[r2SCAN meta-GGA] La2ZnPtO6 (P21/c): ΔHf = -2.5 eV per atom
[r2SCAN meta-GGA] Sr3AuAl3Si2 (P-62m): ΔHf = -0.5 eV per atom
[r2SCAN+rVV10] K2TeSe4 (C2/m): ΔHf = -0.7 eV per atom
[r2SCAN+rVV10] BaAg2SiTeSe3 (Cm): ΔHf = -0.8 eV per atom
[r2SCAN meta-GGA] Na3MnSc3Se8 (R-3m): ΔHf = -1.6 eV per atom
[r2SCAN meta-GGA] ScNi12B6 (R-3m): ΔHf = -0.3 eV per atom
[r2SCAN+rVV10] Sr3O(OH)4 (P-3m1): ΔHf = -2.1 eV per atom
[r2SCAN meta-GGA] Ag2Zn3Al4 (P3m1): ΔHf = 0.1 eV per atom
[r2SCAN meta-GGA] Y6Au5Zn (Cmmm): ΔHf = -0.8 eV per atom
[r2SCAN meta-GGA] ScZrCoNi (F-43m): ΔHf = -0.3 eV per atom
[r2SCAN+rVV10] C28H24N6 (P-1): ΔHf = 0.0 eV per atom
[r2SCAN meta-GGA] Sr2PdGa3Ge4 (P-4m2): ΔHf = -0.4 eV per atom
[r2SCAN meta-GGA] Pd6Pt3Cu (P21/m): ΔHf = 0.0 eV per atom
[r2SCAN meta-GGA] Y3WO6(BO3) (P63): ΔHf = -3.3 eV per atom
[r2SCAN meta-GGA] Ca2Ag3Sn2 (C2/m): ΔHf = -0.4 eV per atom
[r2SCAN+rVV10] K3CeBi2S6 (C2/m): ΔHf = -1.4 eV per atom
[r2SCAN meta-GGA] MgNiCu4Zn2 (P4/mmm): ΔHf = -0.1 eV per atom
[r2SCAN meta-GGA] K5Np2F12 (C2/m): ΔHf = -3.5 eV per atom
[r2SCAN meta-GGA] Sc2Zn (Pnma): ΔHf = -0.3 eV per atom
[r2SCAN+rVV10] Rb2Se5 (P212121): ΔHf = -0.7 eV per atom
[r2SCAN meta-GGA] ZnCrN2 (I-42d): ΔHf = -0.4 eV per atom
[r2SCAN meta-GGA] Zr2PtZn (Amm2): ΔHf = -0.7 eV per atom
[r2SCAN meta-GGA] La2PdZn3Ge4 (P-4m2): ΔHf = -0.6 eV per atom
[r2SCAN meta-GGA] La8CoAg2 (C2/m): ΔHf = -0.1 eV per atom
[r2SCAN meta-GGA] AgScS2 (C2/m): ΔHf = -1.4 eV per atom
[r2SCAN meta-GGA] TiCrGe (P-62m): ΔHf = -0.4 eV per atom
[r2SCAN+rVV10] Pb5MnS6 (C2/m): ΔHf = -0.7 eV per atom
[r2SCAN meta-GGA] ordered Hf0.125Zr0.875 (Immm): ΔHf = 0.0 eV per atom
[r2SCAN+U] Mn5Sb(PO4)6 (P1): ΔHf = -2.3 eV per atom
[r2SCAN meta-GGA] Li2RaMg(PO4)2 (P-3): ΔHf = -2.8 eV per atom
[r2SCAN meta-GGA] YCu8Zn4 (I4/mmm): ΔHf = -0.1 eV per atom
[r2SCAN meta-GGA] YScZn (Pnma): ΔHf = -0.3 eV per atom